PBE gives CuGaSi (copper gallium silicide) (F4̄3m, no. 216) a B0 of 86 GPa.
r2SCAN+D3(BJ) predicts that CdZn₃S₄ (cadmium zinc sulfide) (P4̄3m, no. 215) (at the lattice parameters of CdZn₃Se₄) has a B0 of 38 GPa.